## cubic ZrCu2Zn (Fm-3m)
r2SCAN, for the best-conducting or the mean polarisation results
energy of the lowest plasmon for the best-conducting or the mean polarisation: 14.66 eV